First-principles data

We ran rev-vdW-DF2 on an ordered monolayer of the amine C18H39N (R-NH2 → RNH2*, R = octadecyl) on bare Al(111) surface (3.63 molecules per nm², 1 per cell) and found that its number of gauche bonds in the tails is 0 per cell, its mean number of bonds to the surface is 1 per molecule and its bond length from the molecule's N to the surface's Al is 2.14 Å.